Computed values

Compound & Space group & Theory & Energy of formation [eV per atom] \\
\hline
In3GaSb4 & P-43m & BEEF-vdW & -0.1 \\